Calculated properties

AlN (wurtzite), Mg content 8.33% and Hf content 8.33% of cation sites, (0001) layer biaxially strained by 0%, one quasi-random Al40Mg4Hf4N48 structure, one polar domain
functional: r²SCAN
remark: the same calculation in r2SCAN+rVV10 missed its lab check
piezoelectric constant d33,f of a clamped film (along its normal): 6.07 pm/V

AlN (wurtzite), Mg content 8.33% and Zr content 8.33% of cation sites, (0001) layer biaxially strained by -3%, one quasi-random Al40Mg4Zr4N48 structure, one polar domain
functional: LDA
remark: the same calculation in r2SCAN+rVV10 missed its lab check
piezoelectric constant d33,f of a clamped film (along its normal): 3.84 pm/V

Sc-substituted polar orthorhombic HfO2 with Sc on 12.5% of cation sites and 3.12% of the O sites vacant to compensate it, single-domain (001) epitaxial film at -2% in-plane biaxial strain, single Hf28Sc4O62 SQS, 1 ∥ long axis, 3 ∥ polarization defined relative to the fluorite phase
functional: r²SCAN+rVV10
remark: not checked against measurements
piezoelectric constant d33,f of a clamped film (along its normal): -1.34 pm/V

polar orthorhombic (Pca21) ZrO2 with Ge on 6.25% of the cation sites, (001) film at +2% biaxial strain, one quasi-random Zr30Ge2O64 cell, single domain, axis 1 the long one and 3 along the polarization as counted from fluorite
functional: PBEsol
remark: not checked against measurements
piezoelectric constant d33,f of a clamped film (along its normal): -7.00 pm/V

Al-substituted polar orthorhombic HfO2 with Al on 12.5% of cation sites and 3.12% of the O sites vacant to compensate it, single-domain (111) epitaxial film at 0% in-plane biaxial strain, single Hf28Al4O62 SQS, 1 ∥ long axis, 3 ∥ polarization defined relative to the fluorite phase
functional: PBEsol
remark: not checked against measurements; a more distorted form of the stress-free polar phase is lower
piezoelectric constant d33,f of a clamped film (along its normal): -5.66 pm/V

AlN (wurtzite), Ca content 8.33% and Hf content 8.33% of cation sites, (0001) layer biaxially strained by -1%, one quasi-random Al40Ca4Hf4N48 structure, one polar domain
functional: r²SCAN+rVV10
remark: this method missed its lab check
piezoelectric constant d33,f of a clamped film (along its normal): 4.75 pm/V

AlN (wurtzite), Zn content 8.33% and Hf content 8.33% of cation sites, (0001) layer biaxially strained by -2%, one quasi-random Al40Zn4Hf4N48 structure, one polar domain
functional: LDA
remark: the same calculation in r2SCAN+rVV10 missed its lab check
piezoelectric constant d33,f of a clamped film (along its normal): 4.25 pm/V

polar orthorhombic (Pca21) HfO2 with Ba on 3.12% of the cation sites and compensating vacancies on 1.56% of the O sites, (001) film at +3% biaxial strain, one quasi-random Hf31BaO63 cell, single domain, axis 1 the long one and 3 along the polarization as counted from fluorite
functional: LDA
remark: not checked against measurements
piezoelectric constant d33,f of a clamped film (along its normal): -7.66 pm/V

La-substituted polar orthorhombic Hf0.5Zr0.5O2 with La on 6.25% of cation sites and 1.56% of the O sites vacant to compensate it, single-domain (001) epitaxial film at +2% in-plane biaxial strain, single Hf15Zr15La2O63 SQS, 1 ∥ long axis, 3 ∥ polarization defined relative to the fluorite phase
functional: PBEsol
remark: not checked against measurements
piezoelectric constant d33,f of a clamped film (along its normal): -6.55 pm/V

La-substituted wurtzite AlN (16.7% cation-site substitution), (0001) layer biaxially strained by 0%, one quasi-random Al40La8N48 structure, one polar domain
functional: LDA
remark: the same calculation in r2SCAN+rVV10 missed its lab check
piezoelectric constant d33,f of a clamped film (along its normal): 4.61 pm/V

polar orthorhombic (Pca21) ZrO2 with La on 6.25% of the cation sites and Ta on 6.25% of the cation sites, (001) film at -2% biaxial strain, one quasi-random Zr28La2Ta2O64 cell, single domain, axis 1 the long one and 3 along the polarization as counted from fluorite
functional: r²SCAN+rVV10
remark: not checked against measurements
piezoelectric constant d33,f of a clamped film (along its normal): -3.52 pm/V

polar orthorhombic (Pca21) Hf0.5Zr0.5O2 with Sr on 3.12% of the cation sites and compensating vacancies on 1.56% of the O sites, (111) film at -3% biaxial strain, one quasi-random Zr16Hf15SrO63 cell, single domain, axis 1 the long one and 3 along the polarization as counted from fluorite
functional: LDA
remark: not checked against measurements
piezoelectric constant d33,f of a clamped film (along its normal): -5.37 pm/V

polar o-Hf0.5Zr0.5O2 with 6.25% of the cations replaced by Ce, single-domain (111) epitaxial film at +2% in-plane biaxial strain, single Hf15Zr15Ce2O64 SQS, 1 ∥ long axis, 3 ∥ polarization defined relative to the fluorite phase
functional: PBEsol
remark: not checked against measurements
piezoelectric constant d33,f of a clamped film (along its normal): -1.40 pm/V

polar o-Hf0.5Zr0.5O2 with 6.25% of the cations replaced by Si, single-domain (111) epitaxial film at -1% in-plane biaxial strain, single Hf15Zr15Si2O64 SQS, 1 ∥ long axis, 3 ∥ polarization defined relative to the fluorite phase
functional: PBEsol
remark: not checked against measurements
piezoelectric constant d33,f of a clamped film (along its normal): -4.65 pm/V

GaN (wurtzite), Zn content 8.33% and Hf content 8.33% of cation sites, (0001) layer biaxially strained by 0%, one quasi-random Ga40Zn4Hf4N48 structure, one polar domain
functional: LDA
remark: the same calculation in r2SCAN+rVV10 missed its lab check
piezoelectric constant d33,f of a clamped film (along its normal): 3.61 pm/V

polar o-HfO2 with 6.25% of the cations replaced by Ce, single-domain (111) epitaxial film at -1% in-plane biaxial strain, single Hf30Ce2O64 SQS, 1 ∥ long axis, 3 ∥ polarization defined relative to the fluorite phase
functional: r²SCAN
remark: not checked against measurements
piezoelectric constant d33,f of a clamped film (along its normal): -2.94 pm/V